DFT results

wurtzite-structure GaN with 4.17% of its cation sites occupied by B, (0001) film, +3% biaxial strain, one Ga46B2N48 SQS by GGA-PBEsol (remark: not checked against measurements) -> thickness-extensional coupling factor squared, k_t² 3.3 %
gaseous SnCp(OH)⁻, doublet, rearranged, anion of: (cyclopentadienyl)(hydroxo)tin by ωB97X-D3(BJ) -> ZPE correction 2.565 eV
one Mo atom on free-standing monolayer h-BN with a single B vacancy, at 6% biaxial tension by RPBE on r²SCAN+rVV10 geometries (remark: the same calculation in r2SCAN+rVV10 missed its lab check) -> E_bind at the most favourable binding site, free-atom reference, positive when bound 9.05 eV, energy of the transition state for crossing the sheet, with the free atom as zero -8.45 eV, energy of the lowest-energy site referenced to the adatom on the pristine sheet -9.15 eV, energy difference between the penetration transition state and an adatom on the pristine sheet, positive if the transition state is higher -8.55 eV
4H-carborundum, B interstitial defect, 4H polytype, charge 0, spin 1/2, about Cs symmetry, nucleus: Si with 4 C at 1.86 to 1.90 Å, 4.38 Å from the atom with the most spin, mean of 2 alike by HSE (remark: this charge is never the stable one) -> net unpaired spin inside the atomic Voronoi polyhedron 0.008 electrons, s-orbital spin population in the atom's PAW sphere 0.002 electrons, p-orbital spin population in the atom's PAW sphere 0.003 electrons
(0001)-oriented wurtzite Al0.67Sc0.33N between shorted (111)-oriented platinum electrodes, 8 cation planes thick, ordered alloy with zigzag chains of the rarer cation, fcc Pt strained to fit the film, abrupt single-domain model, with 1/3 H added for each outermost cation at its top interface by RPBE on r²SCAN+rVV10 geometries (remark: not checked against measurements) -> average electron barrier of the two contacts, poled up minus poled down -0.08 eV, Eup − E_down per unit area 0.28 J/m2
gaseous CoCl2(C2H4), name: dichloro(ethylene)cobalt by ωB97M-V//ωB97X-D3(BJ) (remark: a ground state's spin is unsure) -> cation relaxation energy (E_relaxed − E_neutral geometry) -0.26 eV
Si(100)-(2×1), with one H on each dimer atom, surface Si atom (bonded to H and 2 Si, and to Ge of the adsorbate; level with the adsorbate-free surface's top heavy atom) beside reacted GeCl4 (split into Cl3Ge (on Si) and Cl (on Si)), coverage 0.85 per nm² by PBEsol ΔSCF on r²SCAN+rVV10 geometries (remark: its lab check passed, but had no case like this; other products may be lower) -> Si 2p3/2 BE (vs. E_vac of the adsorbate-free surface, one-point calibration to experiment) 104.45 eV, EB(Si 2p3/2) − EB(substrate Si 2p3/2) 0.46 eV
inward diffusion of H at the Ir(111) surface, the most weakly bound atom of an adsorbed layer of 15.5 H atoms/nm² (9 per cell), with the others left on the surface, from its most stable site up to 2.15 Å deep to that 2.15 to 4.3 Å deep, no tunneling by r²SCAN+rVV10 + harmonic transition-state theory on rescaled rev-vdW-DF2 geometries and vibrations (remark: not checked against measurements) -> log10 k (k in s⁻¹) at 200 °C 6.6, log10 k (k in s⁻¹) at 300 °C 7.7, log10 k (k in s⁻¹) at 400 °C 8.5